Relaxed structures from a DFT study of these cases:
- Sb in place of one Si atom in the top plane of the Mo/Si-terminated tetragonal MoSi2(110) surface
- Sb in place of one Si atom 2.3 Å below the Mo/Si-terminated tetragonal MoSi2(110) surface
- Sb in place of one Si atom 4.5 Å below the Mo/Si-terminated tetragonal MoSi2(110) surface

They can include metastable forms, forms that only their symmetry keeps from distorting, and reference structures, such as a clean host or a free molecule. Many lattices were held, and may come from another functional. Learned potentials proposed many of the starting structures, and made any amorphous part.

A slab (18 Mo, 1 Sb and 35 Si atoms), relaxed in rev-vdW-DF2 with the first 18 atoms held:
54
Lattice="7.8727 0 0 -3.9298 6.8142 0 0 0 24.9" pbc="T T F"
Si -0.647 1.121 5.5
Mo 1.969 1.136 5.5
Si 4.585 1.15 5.5
Mo -1.965 3.407 5.5
Si 0.651 3.421 5.5
Si 3.292 3.393 5.5
Si -3.283 5.693 5.5
Si -0.642 5.664 5.5
Mo 1.974 5.678 5.5
Mo 0 0 7.773
Si 2.616 0.014 7.773
Si -1.318 2.286 7.773
Si 1.322 2.257 7.773
Mo 3.938 2.271 7.773
Si -2.612 4.529 7.773
Mo 0.004 4.543 7.773
Si 2.62 4.557 7.773
Si 1.327 6.8 7.773
Mo 1.967 1.135 10.032
Mo -1.965 3.407 10.032
Si -3.28 5.688 10.049
Mo 1.975 5.68 10.032
Si -0.649 1.125 10.056
Si 4.586 1.147 10.052
Si 0.653 3.419 10.052
Si 3.289 3.397 10.053
Si -0.645 5.669 10.053
Si 2.621 0.004 12.333
Si -1.316 2.283 12.34
Si 1.319 2.264 12.319
Mo 3.932 2.269 12.295
Si -2.615 4.534 12.32
Mo 0.01 4.547 12.295
Si 2.626 4.548 12.333
Mo -3.925 6.807 12.307
Si 1.323 6.806 12.319
Mo -1.946 3.375 14.523
Si -0.643 1.116 14.592
Mo 1.976 1.143 14.55
Si 4.584 1.146 14.609
Si 0.656 3.42 14.609
Si 3.322 3.403 14.633
Si -0.666 5.644 14.633
Mo 1.964 5.677 14.55
Si -3.274 5.677 14.657
Mo -0.012 0.022 16.781
Si 2.602 0.05 16.837
Si -1.327 2.301 16.805
Si 1.325 2.265 16.84
Mo 3.926 2.274 16.779
Mo 0.009 4.556 16.779
Si 2.598 4.587 16.837
Si 1.319 6.802 16.84
Sb -2.593 4.498 18.142

A slab (18 Mo, 1 Sb and 35 Si atoms), relaxed in rev-vdW-DF2 with the first 18 atoms held:
54
Lattice="7.8727 0 0 -3.9298 6.8142 0 0 0 24.9" pbc="T T F"
Si -0.647 1.121 5.5
Mo 1.969 1.136 5.5
Si 4.585 1.15 5.5
Mo -1.965 3.407 5.5
Si 0.651 3.421 5.5
Si 3.292 3.393 5.5
Si -3.283 5.693 5.5
Si -0.642 5.664 5.5
Mo 1.974 5.678 5.5
Mo 0 0 7.773
Si 2.616 0.014 7.773
Si -1.318 2.286 7.773
Si 1.322 2.257 7.773
Mo 3.938 2.271 7.773
Si -2.612 4.529 7.773
Mo 0.004 4.543 7.773
Si 2.62 4.557 7.773
Si 1.327 6.8 7.773
Mo 1.967 1.139 10.031
Si 0.655 3.414 10.045
Mo 5.907 3.405 10.042
Si -0.641 5.662 10.04
Mo 1.976 5.679 10.042
Si 4.59 1.149 10.05
Si 7.223 1.123 10.052
Si 3.292 3.396 10.052
Si 4.588 5.688 10.05
Si 2.599 0.045 12.246
Si -1.311 2.277 12.33
Si 1.315 2.27 12.336
Mo 3.94 2.268 12.321
Mo 0.012 4.529 12.286
Si 2.625 4.547 12.33
Si 5.255 4.528 12.33
Mo -3.927 6.812 12.321
Si 1.331 6.805 12.33
Si -0.641 1.12 14.645
Mo 1.94 1.186 14.588
Si 4.638 1.22 14.644
Si 3.29 3.387 14.645
Mo 5.899 3.374 14.587
Mo 2.007 5.669 14.587
Si 4.502 5.682 14.644
Si 0.68 3.37 14.673
Sb -0.667 5.706 14.675
Mo 3.946 2.267 16.799
Mo 3.943 6.806 16.799
Si 1.332 2.24 16.942
Si 6.536 2.273 16.941
Mo 0.037 4.487 16.882
Si 5.278 4.488 16.947
Si 2.641 4.567 16.941
Si 1.353 6.765 16.946
Si 2.561 0.11 17.139

A slab (18 Mo, 1 Sb and 35 Si atoms), relaxed in rev-vdW-DF2 with the first 18 atoms held:
54
Lattice="7.8727 0 0 -3.9298 6.8142 0 0 0 24.9" pbc="T T F"
Si -0.647 1.121 5.5
Mo 1.969 1.136 5.5
Si 4.585 1.15 5.5
Mo -1.965 3.407 5.5
Si 0.651 3.421 5.5
Si 3.292 3.393 5.5
Si -3.283 5.693 5.5
Si -0.642 5.664 5.5
Mo 1.974 5.678 5.5
Mo 0 0 7.773
Si 2.616 0.014 7.773
Si -1.318 2.286 7.773
Si 1.322 2.257 7.773
Mo 3.938 2.271 7.773
Si -2.612 4.529 7.773
Mo 0.004 4.543 7.773
Si 2.62 4.557 7.773
Si 1.327 6.8 7.773
Si 4.565 1.184 9.974
Mo 1.984 5.661 10.016
Si -0.638 1.126 10.053
Mo 1.97 1.134 10.054
Mo -1.964 3.405 10.054
Si 0.655 3.414 10.056
Si 3.286 3.403 10.061
Si -3.279 5.686 10.056
Si -0.65 5.659 10.053
Mo 3.91 2.321 12.338
Mo -0.01 4.51 12.34
Mo -3.895 6.81 12.34
Sb 5.235 0.023 12.365
Si 1.324 2.265 12.361
Si -1.261 2.35 12.359
Si 2.655 4.496 12.377
Si 5.253 4.53 12.361
Si -1.399 6.811 12.359
Mo 1.976 1.131 14.611
Mo 5.907 3.398 14.611
Si -0.634 1.119 14.688
Si 0.651 3.414 14.684
Si 3.294 3.387 14.694
Si -3.278 5.688 14.684
Si -0.647 5.651 14.689
Mo 1.988 5.653 14.666
Si 4.57 1.175 14.783
Mo 0.009 -0.001 16.826
Mo -0.001 4.534 16.826
Si 1.328 2.235 16.946
Mo 3.933 2.279 16.862
Si -2.596 4.512 16.946
Si 2.604 0.032 16.951
Si -1.328 2.304 16.951
Si 2.611 4.571 16.976
Si 1.346 6.766 16.994
